compound	case	method	remark	result
tantalum replacing aluminum at a Σ5 (310)[001] symmetrical tilt boundary in CsCl-structured RuAl	solute coverage 3.55 atoms/nm²	r²SCAN	the solute's site lies off the boundary plane	nearest-neighbor Ta-Ru distance (shortest) 2.59 angstrom; nearest-neighbor Ta-Al distance (shortest) 2.88 angstrom; shortest Ta-Ta contact 2.98 angstrom; net atomic charge of the Ta solute from Bader analysis 1.40 e; increase in normal expansion over the pure, solute-free grain boundary 0.13 angstrom
Ta-decorated (21-31) twin boundary of hcp-Ru	substitutional at Ru site, 3.21 solute atoms/nm²	r²SCAN	-	nearest-neighbor Ta-Ru distance (shortest) 2.54 angstrom; net atomic charge of the Ta solute from Bader analysis 1.41 e; increase in normal expansion over the pure, solute-free grain boundary 0.11 angstrom